Calculated properties

amorphous InGaZnO4 of low density (5.24 g/cm³), O atom (bonded to 2 In and 1 Zn at 1.97 to 2.16 Å), defect-free, quenched sample 2 by LAK on r2SCAN geometries (remark: such values missed their lab check; a learned potential made the glass) -> oxygen-17 quadrupolar coupling C_Q -5.64 MHz